## a parallel bilayer of MoS2 sliding from AbA BcB to AbA CaC stacking, sites lettered from the bottom, anions in capitals
optB86b-vdW results
remark: the same calculation in r2SCAN+rVV10 missed its lab check; sensitive to the choice of valence shells
Frenkel–Kontorova width of a shear-type domain wall: 3.94 nm

## HCOOH adsorbed on Mo(110) precovered with 8.0 Cl per nm², 1.12 nm² cell
optB88-vdW//rev-vdW-DF2 results
remark: the same calculation in rev-vdW-DF2 missed its lab check on clean surfaces
E_ads (negative if bound): -0.46 eV
E_ads − E_ads(clean surface), positive if weaker: 1.26 eV

## free pair of neutral cadmium and tin atoms, different orbitals for different spins, lowest state found
scalar-relativistic r2SCAN results
net number of unpaired electrons at 0.9 Å: 0.00
net number of unpaired electrons at 1 Å: 0.00
net number of unpaired electrons at 1.1 Å: 0.00
net number of unpaired electrons at 1.2 Å: 2
net number of unpaired electrons at 1.3 Å: 2
net number of unpaired electrons at 1.4 Å: 2

## HfI4/a-HfO2 with 6.7 surface OH groups per nm², adsorbed as the whole molecule, 0.84 per square nanometre
RPBE-D3//r2SCAN+rVV10 results
remark: not checked against measurements; one small patch, and a learned potential made the glass
adsorption energy E_ads (negative = exothermic): -2.43 eV